Crystal & System & Theory & Remark & Vacuum-referenced energy of the slab's lowest unoccupied state after reaction and desorption of any volatile product [eV] \\
\hline
β-Si3N4(0001) with a mixed termination of 6.0 NH2 nm⁻² and 6.0 NH nm⁻² & etch step (*N)TiF3 + HCl(g) → *NH + TiClF3(g) (HCl breaking the last Ti-N back bond; once the site has reacted with 2 HF; Ti in place of the reacting Si atom; the site also has a dative bond to *NH; the site also has a dative bond to *NH2), 1.50 nm² surface cell & HSE06-D3(BJ)//r²SCAN+rVV10 & the reference surface relaxed to a lower form & -0.73 \\